When ScGe3 [Cmcm] is calculated with r2SCAN meta-GGA, the net magnetic moment is 0.0 μB/atom.